First-principles data

Ti substituting for Ir at the coincidence interface of IrAl(110) with O-terminated α-quartz SiO2(0001), substituting on the most open Ir site, one solute atom per 1.27 nm², matched at 10:6 surface cells, rotated by 0°, SiO2 strained by 1.4% and -0.6% / DFT-r2SCAN (remark: not checked against measurements; an idealized interface, with no sites tried inside the SiO2; the partner has distorted; the host has moments that may be an artifact) / segregation energy relative to a substitutional site in bulk IrAl (negative = favorable segregation) -4.44 eV
quartz (SiO2) (space group P3221), Li interstitial complexed with a Mg dopant on a Si site (Li_i–Mg_Si), charge 0, spin 1/2, about C1 symmetry, nucleus: Si with 4 O at 1.60 to 1.63 Å, 3.73 Å from the atom with the most spin / r2SCAN on HSE06 geometries (remark: the isotropic part lacks core polarization) / isotropic ²⁹Si hyperfine parameter A_iso 3.54 MHz / anisotropic ²⁹Si hyperfine constant b (A∥ = a + 2b) -0.33 MHz
diamond (Fd-3m) with Al on 1.56% of the C sites (2.8×10²¹ cm⁻³), periodic array of neutral dopants, at the undoped r2SCAN lattice / DFT-r2SCAN / direction-averaged linear strain of the lattice at zero stress 0.944 % / ratio of linear lattice strain to dopant concentration, ε/N 3.41 Å³
monoclinic HfO2(-111) chlorinated to 2.3 terminal and 6.9 bridging Cl per nm², surface Hf atom (bonded to 4 O and 3 Cl, and to O of the adsorbate; 1.9 Å below the adsorbate-free surface's top heavy atom) beside intact adsorbed HCOOH, adsorption density 0.76 nm⁻² / r2SCAN+rVV10 / shortest Hf-O bond distance 2.01 Å / max. Hf-O bond distance 2.31 Å / shortest Hf-Cl bond distance 2.63 Å / max. Hf-Cl bond distance 2.68 Å / surface–adsorbate Hf–O bond length 2.32 Å
otherwise H-passivated Si(110) surface, reaction Ga(CH3)2* + H* → GaCH3* + CH4(g) (elimination from an adsorbed fragment; the group's CH3 leaves with the other site's H, and its Ga atom bonds to that site) at two bonded surface atoms (Si-Ga(CH3)2 and Si-H), 1.25 nm² surface cell / transition-state theory on HSE06-D3(BJ)//r2SCAN+rVV10 with a CCSD(T) cluster correction (remark: not checked against measurements) / log₁₀(k/s⁻¹) for barrier crossing at 400 °C -4.4 / log₁₀(k/s⁻¹) for barrier crossing at 600 °C -0.4 / log₁₀(k/s⁻¹) for barrier crossing at 800 °C 2.1 / log₁₀(k/s⁻¹) for barrier crossing at 1000 °C 3.8
Ga2O3 (amorphous), Ga atom (bonded to 5 O; 2.92 Å from the defect) at interstitial H (charge -1; as a hydroxyl; nearest metals Ga at 2.5 Å, Ga at 2.6 Å, Ga at 2.9 Å, Ga at 3.2 Å and Ga at 3.2 Å) / HSE06 on r2SCAN geometries (remark: such values missed their lab check; a learned potential made the glass; it may ionize in a larger cell; metals trap two of the electrons) / gallium-71 quadrupolar coupling C_Q 27.2 MHz
ZrB2 (space group P6/mmm), Au diffusion by exchange with a vacancy, Zr sublattice, paired with V_Zr, rich limits at the elemental references or the onset of spontaneous vacancy formation, other compounds not considered / optB86b-vdW on r2SCAN geometries (remark: the same calculation in r2SCAN missed its lab check; may not be converged with the cell's size; diffusion in real samples may be far faster) / diffusion activation energy at the equilibrium vacancy concentration under Zr-rich conditions 9.58 eV / diffusion activation energy at the equilibrium vacancy concentration under B-rich conditions 6.42 eV
amorphous fluorinated silicon oxide (SiOF) with 7 at.% fluorine (simulation cell Si36F8O68), reaction Si-F + H2S → Si-SH + HF of one molecule with one Si-F bond, at one 1.58 Å bond picked as typical, with the attacked Si bonded to F at 1.58, O at 1.60, O at 1.60 and O at 1.62 Å, and the leaving F to 1 Si, at the transition state / r2SCAN+rVV10 (remark: the glass is a bond-switching model) / Bader atomic charge Q of the attacked silicon centre 3.15 e / Bader charge q(F) of the leaving atom -0.78 e / Bader charge q of the S from the incoming molecule -0.44 e / Bader effective charge of the H atom that undergoes transfer 0.50 e
hydroxylated α-Al2O3(1-102) (4.1 terminal OH/nm², 4.1 bridging OH/nm²), Si atom (in ClH2Si; bonded to 2 H and Cl, and to O of the surface) of reacted SiH2Cl2 (split into ClH2Si (on O) and Cl (on Al)), adsorption density 0.82 nm⁻² / r2SCAN ΔSCF on r2SCAN+rVV10 geometries (remark: its lab check passed, but had no case like this; other products may be lower) / BE(Si 2p3/2) relative to E_vac of the surface prior to adsorption (single-line experimental calibration) 108.21 eV
(0001)-oriented hexagonal La2O3 with a hydroxylated surface carrying 10.0 OH sites per nm², O atom (bonded to C, and to La of the surface; accepting an H bond from O) of intact adsorbed HCOOH, adsorption density 0.83 nm⁻² / r2SCAN+rVV10 (remark: one of several forms of this termination; the surface is metastable, as it has a lower form; at best metastable, as a reacted form is lower; a bond of the surface opens) / bond distance R(O–C) 1.29 Å / d(O–La_surf) 2.60 Å / H···A contact length of the accepted hydrogen bond (D = O) 2.07 Å / height z (z = 0 at the top heavy atom of the adsorbate-free surface) 0.5 Å
amorphous gallium zinc oxide with an atomic Ga:Zn ratio of 1:1, Ga atom (bonded to 4 O; 2.94 Å from the defect) at an O vacancy (charge +2; the missing O was bonded to 2 Ga and 1 Zn; nearest metals Zn at 2.5 Å, Ga at 2.9 Å, Ga at 2.9 Å, Zn at 2.9 Å and Ga at 3.1 Å) / HSE06 on r2SCAN geometries (remark: such values missed their lab check; a learned potential made the glass; includes a lasting rearrangement of the glass) / gallium-71 quadrupolar coupling C_Q -35.2 MHz
gas-phase conversion of SnH3Cl to SnH4 via protonolysis by H2 with release of HCl / CCSD(T)//ωB97X-D3(BJ) (remark: the same calculation in ωB97M-V missed its lab check on activation energies; its basis overbinds saddles with such heavy atoms, so the barrier is probably too low) / activation enthalpy at 298 K relative to the separated reactants on the singlet surface 196.2 kJ mol⁻¹
H/Si0.5Ge0.5(100)-(2×1) (one H per dimer atom) + 19.6 O(ads) per nm², surface unit cell of 1.23 nm² / rev-vdW-DF2//r2SCAN+rVV10 (remark: a rebuilt layer, which a real surface needn't reach; one random arrangement of the alloy; r2SCAN+rVV10 missed its lab check on level shifts) / change in the vacuum level from the unmodified surface, with potentials aligned deep in the slab 0.35 eV
bare anatase TiO2(101), ordered monolayer of the carboxylic acid C7HF5O2 (R-COOH → RCOO* + H*, R = pentafluorophenyl, H* on a surface anion), 3.45 molecules per nm², 2 per cell / optB88-vdW on rev-vdW-DF2 geometries (remark: not checked against measurements) / grafting energy per molecule from the vapour onto the ungrafted surface (favourable when negative) -2.03 eV
interstitial F atom in a stack of amorphous HfO2 and amorphous SiO2 contacted on both sides by TiN(001) electrodes, with 1.7 additional O atoms per square nanometre, 11.1 Å from the electrode's outer plane at interface 1 (with the amorphous HfO2) and 1.1 Å from the boundary between the oxides, in the amorphous HfO2, 8.6×10¹³ per cm² / DFT-r2SCAN (remark: one site in one model) / ΔN_Bader of the electrode due to the defect (positive for electrons gained) -0.51 / QTAIM atomic charge of F -0.77 e / closest-neighbor bond length of the F atom, to Hf 2.140 Å
the product complex of the gas-phase silylation Ru(CH2CHCH2)2(cod) + SiH4 → Ru(CH2CHCH2)(SiH3)(cod) + CH3CHCH2, singlet; cod: 1,5-cyclooctadiene / ωB97X-D3(BJ) / H–C separation for the bond created by the reaction 1.10 Å / H–C Mayer BO (bond made in the reaction) 0.95